Computed values

optB88-vdW run on K2ZrTaN6 [P4/mmm], P4/mmm order with 67% unlike pairs finished: density of states within about 0.4 eV of the Fermi energy = 1.022 states/eV per atom
DFT (LDA) run on Nb₂MnS₄Se₂ [No. 156], spins ferromagnetic finished: density of states within about 0.4 eV of the Fermi energy = 0.737 states/eV per atom, spin polarization near EF = -1.48 %, largest atomic spin magnetic moment = 2.304 μB
DFT (r2SCAN) run on Nb₂TaTi₃GeSi₂ [No. 46] finished: density of states within about 0.4 eV of the Fermi energy = 0.738 states/eV per atom, ΔE relative to the Amm2 configuration = -0.207 meV per atom
DFT (r2SCAN) run on LiBa2PtO6 [P4/mmm], P4/mmm order with 33% unlike pairs finished: density of states within about 0.4 eV of the Fermi energy = 0.883 states/eV per atom, ΔE relative to the Fm3̄m configuration = 247.9 meV per atom
AM05 run on W₈SiC₃ [No. 166] finished: density of states within about 0.4 eV of the Fermi energy = 0.599 states/eV per atom
vdW-DF-cx run on La₄GeAsSe₂ [No. 10] finished: density of states within about 0.4 eV of the Fermi energy = 0.330 states/eV per atom
hybrid DFT (HSE06) run on Ag₃ZnCu₂Gd₆ [No. 107] finished: density of states within about 0.4 eV of the Fermi energy = 0.692 states/eV per atom, spin polarization near EF = 21.69 %, largest atomic spin magnetic moment = 7.277 μB
DFT (r2SCAN) run on Al₄Pt₃IrTa₄ [No. 38], at 10 GPa finished: density of states within about 0.4 eV of the Fermi energy = 0.514 states/eV per atom
DFT (PBEsol) run on Pt4Ni5 [C2/m], spins alternating (010) planes (remark: doubtful: the run may have ended in a false, metastable or unconverged electronic or spin state) finished: density of states within about 0.4 eV of the Fermi energy = 1.840 states/eV per atom, largest atomic spin magnetic moment = 0.461 μB, energy with respect to the ferromagnetically initialized state = 28.44 meV per Ni atom
hybrid DFT (HSE06) run on Al₃B₃Sb₄As₂ [No. 156] finished: density of states within about 0.4 eV of the Fermi energy = 0.036 states/eV per atom
DFT (r2SCAN) run on ZrHf₃Se₃Te₅ [No. 156], at 3 GPa finished: density of states within about 0.4 eV of the Fermi energy = 0.212 states/eV per atom
BEEF-vdW run on Cu₂Pt₉Ti [No. 123] finished: density of states within about 0.4 eV of the Fermi energy = 0.890 states/eV per atom
DFT (PBEsol) run on Sn₃Rh₆SrAs [No. 187], +4.5% shear strain between [11-20] and [1-100] finished: density of states within about 0.4 eV of the Fermi energy = 0.446 states/eV per atom, total energy per atom referenced to zero strain = 6.851 meV per atom, tangential stress = 2.796 GPa
DFT (r2SCAN) run on Hf5Ga4 [P63/mcm], on the lattice of Hf5Al4 finished: density of states within about 0.4 eV of the Fermi energy = 0.810 states/eV per atom, G_Hill = 37.68 GPa, E_Hill = 101.8 GPa, stiffness matrix element C11 = 200.5 GPa, stiffness matrix element C12 = 92.65 GPa, stiffness matrix element C13 = 65.76 GPa
r2SCAN+rVV10 run on TaS₃ [No. 11] (remark: doubtful) finished: density of states within about 0.4 eV of the Fermi energy = 0.225 states/eV per atom
DFT (PBEsol) run on Pt₂CoW [No. 139], spins alternating (001) planes finished: density of states within about 0.4 eV of the Fermi energy = 1.132 states/eV per atom, largest atomic spin magnetic moment = 0.002 μB, energy relative to the ferromagnetically initialized state = 3.62 meV per Co atom
DFT (PBEsol) run on Ni₇PdPtFe₃ [No. 69], Fmmm order with 100% unlike pairs finished: density of states within about 0.4 eV of the Fermi energy = 0.902 states/eV per atom, spin polarization near EF = -58.03 %, largest atomic spin magnetic moment = 3.034 μB, ΔE relative to the Pmm2 configuration = -2.742 meV per atom
DFT (PBEsol) run on V₄Co₃MgO₁₂ [No. 204] (remark: doubtful) finished: density of states within about 0.4 eV of the Fermi energy = 0.826 states/eV per atom, spin polarization near EF = -25.23 %
DFT (r2SCAN) run on BiSc₅SiSe₃S₂ [No. 8] finished: density of states within about 0.4 eV of the Fermi energy = 0.313 states/eV per atom
vdW-DF-cx run on Al₆NiPtTi₄ [No. 44] finished: density of states within about 0.4 eV of the Fermi energy = 0.707 states/eV per atom
DFT (r2SCAN) run on Cu₂GeS₃ [No. 8], Cm order finished: density of states within about 0.4 eV of the Fermi energy = 0.334 states/eV per atom, ΔE relative to the Imm2 configuration = 88.83 meV per atom
DFT (r2SCAN) run on Ga₃Cu₁₂Ge [No. 42] finished: density of states within about 0.4 eV of the Fermi energy = 0.288 states/eV per atom
DFT (PBEsol) run on BiSnPd₂Au₂ [No. 63] finished: density of states within about 0.4 eV of the Fermi energy = 0.461 states/eV per atom
DFT (PBEsol) run on CuGeSiP₃ [No. 8], -0.75% biaxial strain in the (100) plane finished: density of states within about 0.4 eV of the Fermi energy = 0.201 states/eV per atom, total energy per atom referenced to zero strain = 1.128 meV per atom, average in-plane stress (tensile positive) = -1.296 GPa